DFT (PBEsol) gives LiLaTi₂O₆ [R3, #146] (window: 120 400) a frequency of the most intense Raman mode in the 120–400 cm⁻¹ range of 274 cm^-1, a differential Raman cross-section per unit volume of the most intense peak between 120 and 400 cm⁻¹ of 1613.2 10⁻⁹ per cm and steradian, a total Raman dS/dΩ (non-LO modes, 120–400 cm⁻¹) of 6381.5 10⁻⁹ per cm and steradian, a fraction of the full spectrum's integrated Raman intensity due to the strongest line from 120 to 400 cm⁻¹ of 19 % and a highest Γ-point phonon frequency without LO–TO splitting of 814 cm^-1.
r2SCAN meta-GGA gives Sn₂(BF₄)F₃ [C2/c, #15] (remark: with a line 86% as strong at 164 cm⁻¹) a frequency of the most intense Raman mode in the 120–400 cm⁻¹ range of 254 cm^-1.
r2SCAN meta-GGA predicts that KBiF₄ [Pmmn, #59] (remark: with a line 99% as strong at 179 cm⁻¹) has a frequency of the most intense Raman mode in the 120–400 cm⁻¹ range of 297 cm^-1.
r²SCAN+rVV10 gives Tl₂ZrCl₆ [P2₁/c, #14] (remark: with a line 87% as strong at 157 cm⁻¹) a frequency of the most intense Raman mode in the 120–400 cm⁻¹ range of 333 cm^-1.
r²SCAN+rVV10 gives CsPO₂Se [P1̄, #2] (remark: with a line 81% as strong at 149 cm⁻¹) a frequency of the most intense Raman mode in the 120–400 cm⁻¹ range of 355 cm^-1.
r2SCAN meta-GGA predicts that Ca₂(CO₃)F₂ [Pbcn, #60] (window: 120 400) has a frequency of the most intense Raman mode in the 120–400 cm⁻¹ range of 125 cm^-1, a differential Raman cross-section per unit volume of the most intense peak between 120 and 400 cm⁻¹ of 14.8 10⁻⁹ per cm and steradian, a total Raman dS/dΩ (non-LO modes, 120–400 cm⁻¹) of 84.1 10⁻⁹ per cm and steradian, a fraction of the full spectrum's integrated Raman intensity due to the strongest line from 120 to 400 cm⁻¹ of 13 % and a highest Γ-point phonon frequency without LO–TO splitting of 1533 cm^-1.
r²SCAN+rVV10 predicts that BaHfCl₆ [P3̄1c, #163] (remark: with a line 88% as strong at 181 cm⁻¹) has a frequency of the most intense Raman mode in the 120–400 cm⁻¹ range of 338 cm^-1.
r2SCAN meta-GGA gives Tl2TiO3 [Pnma] (window: 120 400) a frequency of the most intense Raman mode in the 120–400 cm⁻¹ range of 255 cm^-1, a differential Raman cross-section per unit volume of the most intense peak between 120 and 400 cm⁻¹ of 359.7 10⁻⁹ per cm and steradian, a total Raman dS/dΩ (non-LO modes, 120–400 cm⁻¹) of 1055.6 10⁻⁹ per cm and steradian, a fraction of the full spectrum's integrated Raman intensity due to the strongest line from 120 to 400 cm⁻¹ of 11 % and a highest Γ-point phonon frequency without LO–TO splitting of 851 cm^-1.
r2SCAN meta-GGA predicts that Ca5MgTi6O18 [P3] (window: 120 400) has a frequency of the most intense Raman mode in the 120–400 cm⁻¹ range of 274 cm^-1, a differential Raman cross-section per unit volume of the most intense peak between 120 and 400 cm⁻¹ of 1072.6 10⁻⁹ per cm and steradian, a total Raman dS/dΩ (non-LO modes, 120–400 cm⁻¹) of 4069.3 10⁻⁹ per cm and steradian, a fraction of the full spectrum's integrated Raman intensity due to the strongest line from 120 to 400 cm⁻¹ of 19 % and a highest Γ-point phonon frequency without LO–TO splitting of 839 cm^-1.
r2SCAN meta-GGA predicts that TeSeO4 [P-4] (window: 120 400) has a frequency of the most intense Raman mode in the 120–400 cm⁻¹ range of 226 cm^-1, a differential Raman cross-section per unit volume of the most intense peak between 120 and 400 cm⁻¹ of 205.8 10⁻⁹ per cm and steradian, a total Raman dS/dΩ (non-LO modes, 120–400 cm⁻¹) of 974.2 10⁻⁹ per cm and steradian, a fraction of the full spectrum's integrated Raman intensity due to the strongest line from 120 to 400 cm⁻¹ of 7 % and a highest Γ-point phonon frequency without LO–TO splitting of 894 cm^-1.
r²SCAN+rVV10 gives KAs2O3I [R3m] (remark: with a line 81% as strong at 190 cm⁻¹) a frequency of the most intense Raman mode in the 120–400 cm⁻¹ range of 309 cm^-1.
r2SCAN meta-GGA predicts that Ba₉V₂O₈(PO₄)₄ [P3̄m1, #164] (window: 120 400) has a frequency of the most intense Raman mode in the 120–400 cm⁻¹ range of 344 cm^-1, a differential Raman cross-section per unit volume of the most intense peak between 120 and 400 cm⁻¹ of 92.8 10⁻⁹ per cm and steradian, a total Raman dS/dΩ (non-LO modes, 120–400 cm⁻¹) of 127.2 10⁻⁹ per cm and steradian, a fraction of the full spectrum's integrated Raman intensity due to the strongest line from 120 to 400 cm⁻¹ of 28 % and a highest Γ-point phonon frequency without LO–TO splitting of 1101 cm^-1.
r²SCAN+rVV10 predicts that K2Hg3Sn2F12 [C2/m] (window: 120 400) has a frequency of the most intense Raman mode in the 120–400 cm⁻¹ range of 132 cm^-1, a differential Raman cross-section per unit volume of the most intense peak between 120 and 400 cm⁻¹ of 283.4 10⁻⁹ per cm and steradian, a total Raman dS/dΩ (non-LO modes, 120–400 cm⁻¹) of 406.8 10⁻⁹ per cm and steradian, a fraction of the full spectrum's integrated Raman intensity due to the strongest line from 120 to 400 cm⁻¹ of 31 % and a highest Γ-point phonon frequency without LO–TO splitting of 590 cm^-1.
r2SCAN meta-GGA predicts that BiO(IO3) [P21] (window: 120 400) has a frequency of the most intense Raman mode in the 120–400 cm⁻¹ range of 359 cm^-1, a differential Raman cross-section per unit volume of the most intense peak between 120 and 400 cm⁻¹ of 284.6 10⁻⁹ per cm and steradian, a total Raman dS/dΩ (non-LO modes, 120–400 cm⁻¹) of 998.3 10⁻⁹ per cm and steradian, a fraction of the full spectrum's integrated Raman intensity due to the strongest line from 120 to 400 cm⁻¹ of 5 % and a highest Γ-point phonon frequency without LO–TO splitting of 782 cm^-1.
DFT (PBE) predicts that LiGeBr3 [R-3] (window: 120 400) has a frequency of the most intense Raman mode in the 120–400 cm⁻¹ range of 147 cm^-1, a differential Raman cross-section per unit volume of the most intense peak between 120 and 400 cm⁻¹ of 1310.5 10⁻⁹ per cm and steradian, a total Raman dS/dΩ (non-LO modes, 120–400 cm⁻¹) of 1570.5 10⁻⁹ per cm and steradian, an integrated intensity of the dominant Raman line in the 120 to 400 cm⁻¹ window normalised to the sum over all lines above 50 cm⁻¹ (LO lines excluded) of 20 % and a highest Γ-point phonon frequency without LO–TO splitting of 230 cm^-1.
DFT (PBEsol) predicts that LiAlBr₄ [P2₁/m, #11] (window: 120 400) has a frequency of the most intense Raman mode in the 120–400 cm⁻¹ range of 203 cm^-1, a differential Raman cross-section per unit volume of the most intense peak between 120 and 400 cm⁻¹ of 223.5 10⁻⁹ per cm and steradian, a total Raman dS/dΩ (non-LO modes, 120–400 cm⁻¹) of 285.9 10⁻⁹ per cm and steradian, an integrated intensity of the dominant Raman line in the 120 to 400 cm⁻¹ window normalised to the sum over all lines above 50 cm⁻¹ (LO lines excluded) of 44 % and a highest Γ-point phonon frequency without LO–TO splitting of 414 cm^-1.
r2SCAN meta-GGA predicts that BaCN₂ [R3m, #160] (remark: with a line 90% as strong at 205 cm⁻¹) has a frequency of the most intense Raman mode in the 120–400 cm⁻¹ range of 137 cm^-1.
r²SCAN+rVV10 gives Li₃NbO₄ [P2₁/m, #11] (remark: with a line 90% as strong at 129 cm⁻¹) a frequency of the most intense Raman mode in the 120–400 cm⁻¹ range of 353 cm^-1.
r²SCAN+rVV10 predicts that Hg₂S₂O₇ [C2/c, #15] (window: 120 400) has a frequency of the most intense Raman mode in the 120–400 cm⁻¹ range of 188 cm^-1, a differential Raman cross-section per unit volume of the most intense peak between 120 and 400 cm⁻¹ of 136.3 10⁻⁹ per cm and steradian, a total Raman dS/dΩ (non-LO modes, 120–400 cm⁻¹) of 224.3 10⁻⁹ per cm and steradian, a fraction of the full spectrum's integrated Raman intensity due to the strongest line from 120 to 400 cm⁻¹ of 17 % and a highest Γ-point phonon frequency without LO–TO splitting of 1294 cm^-1.
r2SCAN meta-GGA gives VO₂F [C2/m, #12] (window: 120 400) a frequency of the most intense Raman mode in the 120–400 cm⁻¹ range of 140 cm^-1, a differential Raman cross-section per unit volume of the most intense peak between 120 and 400 cm⁻¹ of 455.9 10⁻⁹ per cm and steradian, a total Raman dS/dΩ (non-LO modes, 120–400 cm⁻¹) of 1453.5 10⁻⁹ per cm and steradian, an integrated intensity of the dominant Raman line in the 120 to 400 cm⁻¹ window normalised to the sum over all lines above 50 cm⁻¹ (LO lines excluded) of 19 % and a highest Γ-point phonon frequency without LO–TO splitting of 1127 cm^-1.
r²SCAN+rVV10 gives CaBeI₄ [Pmn2₁, #31] (window: 120 400) a frequency of the most intense Raman mode in the 120–400 cm⁻¹ range of 137 cm^-1, a differential Raman cross-section per unit volume of the most intense peak between 120 and 400 cm⁻¹ of 36.3 10⁻⁹ per cm and steradian, a total Raman dS/dΩ (non-LO modes, 120–400 cm⁻¹) of 87.2 10⁻⁹ per cm and steradian, an integrated intensity of the dominant Raman line in the 120 to 400 cm⁻¹ window normalised to the sum over all lines above 50 cm⁻¹ (LO lines excluded) of 12 % and a highest Γ-point phonon frequency without LO–TO splitting of 467 cm^-1.
r²SCAN+rVV10 predicts that TlSbF6 [R-3] (remark: with a line 86% as strong at 265 cm⁻¹) has a frequency of the most intense Raman mode in the 120–400 cm⁻¹ range of 284 cm^-1.
r2SCAN meta-GGA gives CaGa₂Br₅Cl [P2₁2₁2₁, #19] (window: 120 400) a frequency of the most intense Raman mode in the 120–400 cm⁻¹ range of 183 cm^-1, a differential Raman cross-section per unit volume of the most intense peak between 120 and 400 cm⁻¹ of 309.1 10⁻⁹ per cm and steradian, a total Raman dS/dΩ (non-LO modes, 120–400 cm⁻¹) of 649.6 10⁻⁹ per cm and steradian, a fraction of the full spectrum's integrated Raman intensity due to the strongest line from 120 to 400 cm⁻¹ of 32 % and a highest Γ-point phonon frequency without LO–TO splitting of 339 cm^-1.
r2SCAN meta-GGA predicts that LaOF [F4̄3m, #216] (remark: with a line 83% as strong at 358 cm⁻¹) has a frequency of the most intense Raman mode in the 120–400 cm⁻¹ range of 231 cm^-1.